Computed values

* LiNbO3-type lithium tantalate, Mg dopant on a Ta site (Mg_Ta), Δμ_i = 0 for all elements, relative to the elemental phases: HSE (remark: a hybrid suits this metal reservoir poorly; not checked against measurements) formation energy with Fermi level in mid gap 5.05 eV, most stable charge with Fermi level in mid gap -3 e, formation energy with Fermi level at valence band top (charge -3) 13.28 eV
* 4H-silicon carbide, O interstitial (O_i), Δμ_i = 0 for all elements, relative to the elemental phases: HSE (remark: a lower state may be missing; not checked against measurements) formation energy with Fermi level in mid gap 1.22 eV, most stable charge with Fermi level in mid gap 0.00 e, formation energy with Fermi level at valence band top (charge 0) 1.22 eV, formation energy with Fermi level at valence band top (charge -2) 6.14 eV
* beta-Ga2O3 (C2/m), C on O's site, on the 4i site with 3 Ga neighbours at a mean 1.87 Å, with the pure elements as reservoirs: rev-vdW-DF2 with HSE06 band edges (remark: not checked against measurements) formation energy with Fermi level in mid gap 6.58 eV, most stable charge with Fermi level in mid gap 0.00 e
* ordered In0.25Al0.75P (P-43m), Ag dopant on an Al site (Ag_Al), ordered structure, atoms exchanged with the bulk elements: HSE (remark: not checked against measurements) formation energy with Fermi level in mid gap 3.22 eV, most stable charge with Fermi level in mid gap -1 e, formation energy with Fermi level at valence band top (charge +1) 3.50 eV, formation energy with Fermi level at valence band top (charge 0) 3.65 eV, formation energy with Fermi level at valence band top (charge -1) 4.42 eV, formation energy with Fermi level at valence band top (charge -2) 5.64 eV
* Al7BN8 (Cm), Ta dopant on a B site (Ta_B), ordered structure, atoms exchanged with the bulk elements: r2SCAN with HSE06 band edges (remark: not converged with the cell's size; not checked against measurements) formation energy with Fermi level in mid gap -0.54 eV, most stable charge with Fermi level in mid gap 2 e
* cubic Y2O3 (Ia-3), Be on Y's site, on the 8a site with 6 O neighbours at a mean 2.28 Å, with the pure elements as reservoirs: HSE (remark: a hybrid suits this metal reservoir poorly; not checked against measurements) formation energy with Fermi level in mid gap 5.40 eV, most stable charge with Fermi level in mid gap -1 e, formation energy with Fermi level at valence band top (charge -1) 8.22 eV
* magnesium oxide, S dopant on an O site (S_O), Δμ_i = 0 for all elements, relative to the elemental phases: r2SCAN with HSE06 band edges (remark: not checked against measurements) formation energy with Fermi level in mid gap 5.49 eV, most stable charge with Fermi level in mid gap 0.00 e
* rhombohedral BaTiO3 (R3m), Ga on Ba's site, with the pure elements as reservoirs: r2SCAN with HSE06 band edges (remark: not checked against measurements) formation energy with Fermi level in mid gap 4.69 eV, most stable charge with Fermi level in mid gap 1 e
* wurtzite AlN (P63mc), Pb on Al's site, with the pure elements as reservoirs: r2SCAN with HSE06 band edges (remark: not checked against measurements) formation energy with Fermi level in mid gap 6.59 eV, most stable charge with Fermi level in mid gap 1 e
* wurtzite ZnO (P63mc), C on O's site, with the pure elements as reservoirs: HSE (remark: not checked against measurements) formation energy with Fermi level in mid gap 7.44 eV, most stable charge with Fermi level in mid gap 3 e, formation energy with Fermi level at valence band top (charge +4) 2.87 eV, formation energy with Fermi level at valence band top (charge +3) 3.63 eV, formation energy with Fermi level at valence band top (charge 0) 7.88 eV, formation energy with Fermi level at valence band top (charge -1) 10.08 eV
* monoclinic zirconia, Se dopant on an O site (Se_O), 4e Wyckoff site, 3 Zr + 1 O neighbours, mean distance 2.21 Å, most favourable growth conditions, Δμ_Se = -1.51 eV and Δμ_O = -4.76 eV relative to the elemental phases: r2SCAN with HSE06 band edges (remark: not checked against measurements) formation energy with Fermi level in mid gap 3.06 eV
* α-beryllium oxide, Sb dopant on a Be site (Sb_Be), Δμ_i = 0 for all elements, relative to the elemental phases: HSE (remark: not checked against measurements) formation energy with Fermi level in mid gap 11.20 eV, most stable charge with Fermi level in mid gap 1 e, formation energy with Fermi level at valence band top (charge +3) 0.54 eV, formation energy with Fermi level at valence band top (charge +2) 3.38 eV, formation energy with Fermi level at valence band top (charge +1) 6.42 eV, formation energy with Fermi level at valence band top (charge 0) 12.32 eV
* ordered Sc0.125Al0.875N (Cm), Sn dopant on a Sc site (Sn_Sc), ordered structure, atoms exchanged with the bulk elements: HSE (remark: a hybrid suits this metal reservoir poorly; not checked against measurements) formation energy with Fermi level in mid gap 3.88 eV, most stable charge with Fermi level in mid gap 1 e, formation energy with Fermi level at valence band top (charge +1) 1.19 eV, formation energy with Fermi level at valence band top (charge -1) 10.54 eV
* indium gallium zinc oxide (R3m), Mg dopant on an In site (Mg_In), Δμ_i = 0 for all elements, relative to the elemental phases: r2SCAN with HSE06 band edges (remark: not checked against measurements) formation energy with Fermi level in mid gap -0.61 eV, most stable charge with Fermi level in mid gap -1 e
* CuAu-ordered Ga0.5Al0.5As, Be dopant on a Ga site (Be_Ga), ordered structure, atoms exchanged with the bulk elements: r2SCAN with HSE06 band edges (remark: not checked against measurements) formation energy with Fermi level in mid gap 0.40 eV, most stable charge with Fermi level in mid gap -1 e
* YAl3N4 (Cm), Cl dopant on a N site (Cl_N), alloy with ordered site occupancy, 2a crystallographic site with 4 adjacent aluminum atoms, 2.02 Å away on average, μ_i set to the energy per atom of each pure element: r2SCAN with HSE06 band edges (remark: a lower state may be missing; not converged with the cell's size; not checked against measurements) formation energy with Fermi level in mid gap -0.73 eV, most stable charge with Fermi level in mid gap 2 e